First-principles data

When Ti2WMoS2Se6 in Pmm2 (+2% biaxial strain in the (010) plane) is calculated with r2SCAN+D3(BJ), the density of states N(E) averaged over approximately EF ± 0.4 eV is 0.502 states/eV per atom, the strain energy Es is 9.877 meV atom⁻¹ and the avg. in-plane stress (+ = tension) is 3.746 GPa. We ran LDA on half-Heusler NbIrSn (remark: doubtful) and found that its hole effective mass (harmonic mean over directions) is 0.375 m0. We ran r2SCAN+D3(BJ) on TiF in R-3m (-2% biaxial strain in the (0001) plane) and found that its out-of-plane strain ε⊥ for the (0001) orientation is 1.466 %. We ran PBEsol on Ni2Ga2Al in P-3m1 (+1% biaxial strain in the (0001) plane) and found that its density of states N(E) averaged over approximately EF ± 0.2 eV is 0.275 states/eV per atom and its avg. in-plane stress (+ = tension) is 2.991 GPa. When CuAgIn2Se4 in I-4 is calculated with rev-vdW-DF2, the enthalpy of mixing ΔH_mix from the I-42d end members CuInSe2 and AgInSe2 is 2.951 meV atom⁻¹. When Li2AlRhO4 in P2/m is calculated with HSE06, the me* is 1.03 m0. We ran PET-OMAD-S (machine-learned potential) on Sn2PbSiO8 in C2/m and found that its bulk modulus is 182 GPa. When In2SnCl2Br2 in C2/m is calculated with r2SCAN+rVV10 (remark: without LO-TO splitting), the maximum zone-center phonon frequency (no LO-TO splitting) is 198 cm^-1.